We ran r2SCAN on Mg2LaNbO6 in I4/m and found that its formation energy per atom is -2.7 eV per atom.